| Compound | Symmetry | System | Method | Calculated band-gap energy [eV] |
|---|---|---|---|---|
| orthorhombic barium mercury selenide (Ba2HgSe3) | Pnma, No. 62 | - | HSE06 | 1.8 |
| Al2MgO4 spinel | - | start: r²SCAN | GW (G0W0@r2SCAN) | 8.8 |